{"compound": "Zn2As3I", "space_group": "C2/c", "method": "PET-MAD-S 1.6 (machine-learned potential)", "remark": "without LO-TO splitting", "highest phonon wavenumber at q = 0 (without LO–TO splitting) [cm-1]": 258}